## (01-111)-oriented Sb8Te3 surface (space group R-3m, no. 166)
RPBE results
*CO adsorption energy ΔE from RPBE: -0.01 eV

## orthorhombic perovskite calcium zirconium sulfide
r²SCANh results
total magnetic moment per atom: 0.00 μB per atom

## MgCd3Te4 (space group Amm2, no. 38), nickel interstitial defect
r²SCAN+rVV10 results
Eb of one added Ni atom: -1.93 eV
relaxation volume of one Ni interstitial: 2.6 Å3
total magnetic moment of the cell with one extra Ni atom relative to the pristine cell: 0.00 Bohr magnetons

## BaNi2Sn2 (space group P4/nmm, no. 129)
r²SCAN+rVV10 results
theoretical density: 7.50 g/cm³
formation energy with respect to competing phases: 86 meV/atom
atomization energy per atom: 4.18 eV atom⁻¹
DOS(EF): 0.67 per eV per atom

## (230)-oriented AgHg2GaS4 surface (space group Pmn2_1, no. 31)
r²SCAN+rVV10 results
remark: perhaps lowered by a distortion
specific surface energy: 0.40 J m⁻²

## KGaSi2S6 (space group P1, no. 1)
HSE06 results
ΔHf: -0.94 eV atom⁻¹

## Tm2MoO6 (space group C2/c, no. 15)
r2SCAN results
K0: 139 GPa

## (11-20)-oriented NiAs-type IrSn surface (space group P6_3/mmc, no. 194)
r2SCAN results
work function Φ: 4.71 eV

## Gd3SnN (space group Pm-3m, no. 221)
r2SCAN results
remark: the magnetic order is undecided
total magnetic moment per atom: 0.00 μB per atom

## Bi2Sn3Se6 (space group R-3m)
an optimally tuned hybrid (PBE-based) results
optimally tuned αSR: 20.8 %
Wannier spread Ω of the orbital used for tuning: 4.38 Å²

## Ge2Sb2S5 (space group P-3m1), (0001) surface
the study of adsorption in HSE06+D4 (starting from r²SCAN's structures) results
ΔE_ads(CO) at the HSE06-D4 level: -0.10 eV

## CaMn2Bi2 (space group P21/m)
r²SCAN+rVV10 results
cell volume per atom: 26.0 Å^3/atom